r²SCAN molecular dynamics run on bare p(2×2) buckled-dimer (100) surface of germanium modified by adding 3.1 fluorine atoms per square nanometer, recoil ejection of F from the surface, PKA: outermost F with 1 F–Ge bond to the surface, E_PKA = 5.156 eV, direction: outward normal, cell: 1.28 nm², temperature: 0 K, one trajectory finished: normal translational energy En of F at time 7.82 fs = 3.80 eV, normal translational energy En of F at time 17.45 fs = 2.28 eV, normal translational energy En of F at time 29.91 fs = 1.37 eV, normal translational energy En of F at time 42.61 fs = 0.99 eV, normal translational energy En of F at time 60.23 fs = 0.76 eV